Simulation summary

When the (10-10) surface of Zr2NiZn3 (space group P63/mmc) (13.2 Å film) is calculated with AM05 (remark: doubtful: it includes the strain energy of another functional's geometry), the specific surface energy is 2.09 J/m².

When Pd-site Cu in PdTeI (space group P4$_{2}$/mmc, no. 131) (1 of 8 replaced) is calculated with DFT (r2SCAN), the substitutional energy is 0.88 eV.

We ran OFR2 on C-site Se (site 2 of 2) in AgC$_{2}$N$_{3}$ (space group Pnma, no. 62) (1 of 16 replaced) (remark: doubtful: it includes the strain energy of another functional's geometry) and found that its substitutional energy is 1.82 eV.

We ran MACE-MPA-0 (machine-learned potential) on Zr4CrZn3 (space group P4/mmm) and found that its G$_{H}$ is 42.91 GPa, its Young's modulus E in the Hill approximation is 113.0 GPa, its elastic stiffness coefficient c$_{11}$ is 137.7 GPa, its elastic stiffness coefficient c$_{12}$ is 79.96 GPa, its elastic stiffness coefficient c$_{13}$ is 83.85 GPa and its elastic stiffness coefficient c$_{33}$ is 153.6 GPa.

We ran DFT (PBEsol) on In-site Cd in intermetallic TaRu$_{2}$In (space group P4/mmm, no. 123) (1 of 8 replaced) and found that its substitutional energy is 0.18 eV.

We ran rev-vdW-DF2 on a neutral vacant Ga site (site 1 of 2) in ordered In$_{0.5}$Ga$_{0.5}$S$_{0.25}$Se$_{0.75}$ (space group P3m1, no. 156) (supercell of 32 atoms) (remark: doubtful: the moment doesn't fit the electron count, so bands are partly filled on this k-mesh) and found that its calculated largest energy gap near the Fermi level is 0.212 eV and its calculated gap between the highest occupied and lowest unoccupied levels is 0.000 eV.

We ran DFT (r2SCAN) on the tin lead mercury selenide Sn$_{3}$PbHgSe$_{5}$ (space group Cm, no. 8) (remark: doubtful: the cells may differ in a second way, such as a distortion that only some of them made, so their differences needn't come from the stated change) and found that its volume per atom is 27.4 Å^3/atom.

When a sheet of Ta$_{2}$W$_{3}$S$_{8}$Se$_{2}$ (space group Cm, no. 8) (N = 2 layers) is calculated with BEEF-vdW, the density of states N(E) averaged over approximately E$_{F}$ ± 0.2 eV is 0.259 states/eV per atom.

We ran DFT (PBEsol) on C40 TaSi$_{2}$ and found that its density of states N(E) averaged over approximately E$_{F}$ ± 0.4 eV is 0.309 states/eV per atom.

We ran DFT (r2SCAN) on Y$_{4}$Ge$_{2}$N (space group I4/mmm, no. 139) and found that its ΔH$_{f}$ is -1.17 eV atom⁻¹.

We ran hybrid DFT (HSE06) on the (010) surface of Ni3AgSn3 (space group Cm) (8.2 Å film) and found that its electron work function is 4.41 eV.

We ran hybrid DFT (HSE06) on Sc-site Hf (site 2 of 3) in intermetallic LaSc$_{3}$Zn$_{4}$ (space group P4/mmm, no. 123) (1 of 12 replaced) and found that its density of states N(E) averaged over approximately E$_{F}$ ± 0.4 eV is 0.656 states/eV per atom.

We ran HSEsol on Nb$_{2}$SiSTe (space group P3m1, no. 156) and found that its calculated VBM–CBM gap is 0.00 eV.

When a neutral vacant Hf site in hafnium platinum aluminum antimonide Hf$_{2}$Pt$_{2}$AlSb (space group Fdd2, no. 43) (supercell of 24 atoms) is calculated with hybrid DFT (HSE06), the calculated largest energy gap near the Fermi level is 0.909 eV and the calculated gap between the highest occupied and lowest unoccupied levels is 0.000 eV.

When the (11$\bar{2}$0) facet of palladium aluminum silicide PdAl$_{4}$Si (space group R$\bar{3}$m, no. 166) (6.3 Å thick) is calculated with DFT (r2SCAN), the electron work function is 4.50 eV.

We ran DFT (PBEsol) on Ge-site Sn (7-fold site) in platinum germanide Pt$_{3}$Ge$_{2}$ (space group Cmcm, no. 63) (1 of 12 replaced) and found that its density of states N(E) averaged over approximately E$_{F}$ ± 0.4 eV is 0.391 states/eV per atom.